DFT results

At the PET-OMat-S (machine-learned potential) level, Cs₂La₂SSe₃ (P3m1) shows a c44 of 15.98 GPa and an isotropic Poisson ratio (VRH) of 0.267.